## amorphous oxide of In and Zn in the atomic ratio 1:1, O atom (bonded to 3 In and 1 Zn; 3.02 Å from the defect) at interstitial H (charge -1; as H on metal; nearest metals Zn at 1.6 Å, In at 2.1 Å, In at 2.3 Å, Zn at 2.6 Å and Zn at 3.1 Å)
DFT (r2SCAN) results
remark: not checked against measurements; a learned potential made the glass; usually not the lowest form at this charge; includes a lasting rearrangement of the glass; without the cell's charged background, about 0.2 eV higher per unit of positive charge; with the core hole its sign may differ
initial-state O 1s binding-energy shift (relative to its element's mean in the defect-free film): 0.42 eV
initial-state O 1s binding-energy shift (relative to the same atom without the defect): 0.17 eV

## non-crystalline InGaZnO$_{4}$ formed by cooling at 3 kelvin per picosecond, O atom (bonded to 2 In and 1 Ga; 2.54 Å from the defect) at an O vacancy holding one H (charge +1; as H on metal; the missing O was bonded to 3 In and 1 Zn; nearest metals In at 2.1 Å, In at 2.1 Å, In at 2.5 Å, Zn at 2.7 Å and Ga at 3.1 Å)
DFT (r2SCAN) results
remark: not checked against measurements; a learned potential made the glass; without the cell's charged background, about 0.2 eV higher per unit of positive charge; with the core hole its sign may differ
initial-state O 1s binding-energy shift (relative to its element's mean in the defect-free film): -0.17 eV
initial-state O 1s binding-energy shift (relative to the same atom without the defect): 0.44 eV

## amorphous oxide of Ga and Zn in the atomic ratio 1:5, O atom (bonded to 4 Zn; to 5 Zn without the defect; 3.42 Å from the defect) at an O vacancy (charge 0; the missing O was bonded to 1 Ga and 2 Zn; nearest metals Ga at 1.6 Å, Zn at 1.6 Å, Zn at 1.7 Å, Zn at 3.2 Å and Ga at 3.3 Å)
DFT (r2SCAN) results
remark: not checked against measurements; a learned potential made the glass; with the core hole its sign may differ
initial-state O 1s binding-energy shift (relative to its element's mean in the defect-free film): -0.44 eV
initial-state O 1s binding-energy shift (relative to the same atom without the defect): -0.08 eV

## amorphous oxide of In and Zn in the atomic ratio 1:2, O atom (bonded to 1 In and 3 Zn; 3.14 Å from the defect) at interstitial H (charge +1; as a hydroxyl; nearest metals Zn at 2.3 Å, In at 2.6 Å, In at 2.8 Å, In at 2.9 Å and Zn at 3.2 Å)
DFT (r2SCAN) results
remark: not checked against measurements; a learned potential made the glass; without the cell's charged background, about 0.2 eV higher per unit of positive charge; with the core hole its sign may differ
initial-state O 1s binding-energy shift (relative to its element's mean in the defect-free film): 0.39 eV
initial-state O 1s binding-energy shift (relative to the same atom without the defect): 0.22 eV

## amorphous phase of In-Ga-Zn-O with 3:1:1 cation stoichiometry, O atom (bonded to 2 In and 1 Ga; to 3 In and 1 Ga without the defect; 2.72 Å from the defect) at interstitial H (charge -1; as H on metal; nearest metals In at 1.7 Å, In at 2.1 Å, In at 3.1 Å, In at 3.5 Å and Ga at 4.0 Å)
DFT (r2SCAN) results
remark: not checked against measurements; a learned potential made the glass; usually not the lowest form at this charge; includes a lasting rearrangement of the glass; without the cell's charged background, about 0.2 eV higher per unit of positive charge; with the core hole its sign may differ
initial-state O 1s binding-energy shift (relative to its element's mean in the defect-free film): 0.20 eV
initial-state O 1s binding-energy shift (relative to the same atom without the defect): -0.10 eV

## amorphous In-Ga-Zn oxide (In:Ga:Zn = 4:2:3), O atom (bonded to 2 In and 1 Zn; 3.15 Å from the defect) at an O vacancy holding two H (charge 0; as two H on metals; the missing O was bonded to 4 In; nearest metals In at 2.1 Å, In at 2.2 Å, In at 2.6 Å, In at 2.6 Å and In at 3.3 Å)
DFT (r2SCAN) results
remark: not checked against measurements; a learned potential made the glass; with the core hole its sign may differ
initial-state O 1s binding-energy shift (relative to its element's mean in the defect-free film): -0.46 eV
initial-state O 1s binding-energy shift (relative to the same atom without the defect): 0.04 eV

## amorphous In-Ga-Zn oxide (In:Ga:Zn = 1:3:6), O atom (bonded to 1 In, 1 Ga and 2 Zn; 3.71 Å from the defect) at interstitial H (charge +1; as a hydroxyl; nearest metals Zn at 2.4 Å, Zn at 2.5 Å, Zn at 2.7 Å, Ga at 2.9 Å and In at 2.9 Å)
DFT (r2SCAN) results
remark: not checked against measurements; a learned potential made the glass; without the cell's charged background, about 0.2 eV higher per unit of positive charge; with the core hole its sign may differ
initial-state O 1s binding-energy shift (relative to its element's mean in the defect-free film): 0.29 eV
initial-state O 1s binding-energy shift (relative to the same atom without the defect): 0.27 eV

## amorphous phase of In-Ga-Zn-O with 2:1:1 cation stoichiometry, O atom (bonded to 1 Ga and 3 Zn; 2.84 Å from the defect) at an O vacancy (charge 0; the missing O was bonded to 2 Ga and 1 Zn; nearest metals Zn at 1.5 Å, Ga at 1.6 Å, Ga at 2.3 Å, Ga at 2.5 Å and Ga at 3.4 Å)
DFT (r2SCAN) results
remark: not checked against measurements; a learned potential made the glass; with the core hole its sign may differ
initial-state O 1s binding-energy shift (relative to its element's mean in the defect-free film): 0.59 eV
initial-state O 1s binding-energy shift (relative to the same atom without the defect): 0.05 eV